DFT results

Cu replacing Si at the CoSi2(111)/Ta(110) coincidence interface (Si-terminated CoSi2, bcc Ta) (areal solute density 1/1.22 nm⁻², commensurate 5:8 surface cells, θ = 24.7°, ε(Ta) = 0.5%, -1.5%) was studied in RPBE (remark: not checked against measurements; an idealized interface, with no sites tried inside the Ta), where its energy change on moving the solute from a substitutional site in bulk CoSi2 to the most stable segregation site equals -0.70 eV. Within r²SCAN, Mn substituting for Co at the coincidence interface of Si-terminated CoSi2(111) with N-terminated wurtzite AlN(000-1) (one solute atom per 1.10 nm², with AlN strained 0.7% and 0.7% to fit a 9:13 surface-cell match at 13.9° rotation) (remark: not checked against measurements; an idealized interface, with no sites tried inside the AlN) is found to have an energy change on moving the solute from a substitutional site in bulk CoSi2 to the most stable segregation site of -1.38 eV. Ru_Si at the CoSi2(111)/β-Si3N4(0001) coincidence interface (Si-terminated CoSi2) (one solute atom per 0.49 nm², with Si3N4 strained -1.2% and -1.2% to fit a 4:1 surface-cell match at 0° rotation) was studied in r²SCAN (remark: not checked against measurements; an idealized interface, with no sites tried inside the Si3N4; depends on the coverage, as the cell is narrow), where its energy change on moving the solute from a substitutional site in bulk CoSi2 to the most stable segregation site equals -0.44 eV. Within RPBE, Ta_Si at the CoSi2(111) (Si-terminated)/TaN(0001) (WC-type, N-terminated) coincidence interface (one solute atom per 0.86 nm², with TaN strained -2.2% and -2.2% to fit a 7:12 surface-cell match at 10.9° rotation) (remark: not checked against measurements; an idealized interface, with no sites tried inside the TaN; a lower structure may exist; the clean interface may be only metastable) is found to have an energy change on moving the solute from a substitutional site in bulk CoSi2 to the most stable segregation site of -1.51 eV. Cu in place of Si at the coincidence phase boundary where Si-terminated CoSi2(111) meets Si-terminated 3C-SiC(111) (one solute atom per 1.10 nm², with SiC strained 1.5% and 1.5% to fit a 9:13 surface-cell match at 13.9° rotation) was studied in RPBE (remark: not checked against measurements; an idealized interface, with no sites tried inside the SiC), where its energy change on moving the solute from a substitutional site in bulk CoSi2 to the most stable segregation site equals -0.36 eV.